DFT results

## hexagonal intermetallic Zr6PdAl2 (No. 189)
r²SCAN results
K0: 110 GPa

## orthorhombic scandium bismuth antimonide (Sc3BiSb2) (No. 71)
r2SCAN+rVV10 results
modulus of rigidity (G): 40.2 GPa
Young's modulus E: 101 GPa
Poisson's ratio σ: 0.26
ρ: 6.33 g/cm³
bulk modulus of elasticity: 70.2 GPa
universal anisotropic index: 1.1

## monoclinic AgInTeS (No. 9)
r2SCAN+rVV10 results
conduction-band density-of-states effective mass: 0.10 mₑ
effective density of states at the conduction band edge at 300 K: 8e+17 cm⁻³
energy distance from the lowest conduction band to the next: 1.75 eV
effective mass of holes: 0.55 mₑ
mh* (DOS): 0.60 mₑ
hole effective density of states (Nv) at 300 K: 1.2e+19 cm⁻³

## CuAlCr4S8 (F-43m)
r²SCAN results
single-crystal elastic constant C11: 152 GPa
single-crystal elastic constant C12: 71.4 GPa
single-crystal elastic constant C44: 53.6 GPa

## cubic gold silver germanide (Au2AgGe) (No. 225)
r²SCAN results
free-carrier plasma energy without interband screening: 6.02 eV
first (lowest) plasmon energy: 11.57 eV
negative of the ratio of the real to the imaginary part of the permittivity at 633 nm: 0.05
solar absorptivity of the opaque material: 36 %
luminous transmittance T_lum for a 10 nm thin film: 12 %
average imaginary part of the interband relative permittivity (800–2500 nm): 19

## monoclinic titanium rhodium bismuth antimonide (Ti2Rh2BiSb) (No. 6), antimony-121 Mössbauer spectra
r²SCAN results
average isomer shift relative to InSb: 2.64 mm/s

## CuAg2Au6 (C2/m)
r²SCAN results
Cu–Au nearest-neighbor distance: 2.80 Å
closest Ag–Ag contact distance: 2.87 Å

## Ba2Pd3Sn5 (Ibam)
r²SCAN results
calculated band gap: 0.00 eV

## C5H9NO6S (P-1)
r2SCAN+rVV10 results
single-crystal elastic constant C24: 0.8 GPa
single-crystal elastic constant C25: 1.1 GPa
single-crystal elastic constant C26: 3.9 GPa
single-crystal elastic constant C34: -10.4 GPa
single-crystal elastic constant C35: 6.4 GPa
single-crystal elastic constant C36: -0.8 GPa

## NOTT-400 (C16H8O10Sc2)
r2SCAN+rVV10 results
H–O nearest-neighbor distance: 0.96 Å
H–C nearest-neighbor distance: 1.08 Å
C–O nearest-neighbor distance: 1.26 Å
closest C–C contact distance: 1.39 Å
Sc–O nearest-neighbor distance: 2.08 Å

## rhombohedral intermetallic Co2PdSn4 (No. 166)
r²SCAN results
K0: 106 GPa

## low-temperature monoclinic BaBiO3 (No. 14)
r²SCAN results
Ba 5p PDOS per atom integrated over occupied states: 5.9
centre of gravity of the occupied Ba 5p states with respect to the top of the valence band: -11.94 eV
Bi 6s PDOS per atom integrated over occupied states: 1.4
centre of gravity of the occupied Bi 6s states with respect to the top of the valence band: -8.96 eV
Bi 6p PDOS per atom integrated over occupied states: 1.2
centre of gravity of the occupied Bi 6p states with respect to the top of the valence band: -4.73 eV